First-principles data

We ran r²SCAN on O₉P₂Te₂ [No. 9] and found that its hole mass along the b-axis is 2.6 m0, its hole eff. mass (11° from [101]) is 3.3 m0 and its hole eff. mass (21° from [10−1]) is 5.0 m0.